Computed values

At the rev-vdW-DF2 level, the dissociation of adsorbed SiHCl2 into adsorbed SiCl2 and H on Mo(110) (remark: further bonds break past the saddle) shows a Si-H bond length in the transition state (breaking bond) of 2.11 Å, a magnitude of the imaginary frequency at the transition state in the rigid-slab approximation of 630 cm^-1, a net adsorbate charge at the transition state from Bader analysis of -0.70 e and an E_ZPE(TS) − E_ZPE(IS) of -0.08 eV.
According to rev-vdW-DF2, the dissociation of SiH3OC(CH3)(CHC(CH3)(O))* into SiH2OC(CH3)(CHC(CH3)(O))* and H* on Ru/Si-terminated RuSi(110) (CsCl structure) (remark: it probably has a faster way to split) has a Si-H bond length in the transition state (breaking bond) of 3.08 Å, a magnitude of the imaginary frequency at the transition state in the rigid-slab approximation of 477 cm^-1, a net adsorbate charge at the transition state from Bader analysis of -0.72 e and an E_ZPE(TS) − E_ZPE(IS) of -0.07 eV.
At the rev-vdW-DF2 level, SiHI2(ads) → SiI2(ads) + H(ads) on Si-terminated NbSi2(10-12) shows a Si-H bond length in the transition state (breaking bond) of 2.04 Å, a magnitude of the imaginary frequency at the transition state in the rigid-slab approximation of 262 cm^-1, a net adsorbate charge at the transition state from Bader analysis of -0.75 e and an E_ZPE(TS) − E_ZPE(IS) of -0.06 eV.
At the rev-vdW-DF2 level, the surface reaction SiHN(CH3)2* → SiN(CH3)2* + H* on the Si-terminated IrSi(011) surface (axes b < a < c) (remark: the saddle has no imaginary mode on a rigid slab) shows a Si-H bond length in the transition state (breaking bond) of 1.71 Å, a net adsorbate charge at the transition state from Bader analysis of 0.79 e and an E_ZPE(TS) − E_ZPE(IS) of -0.06 eV.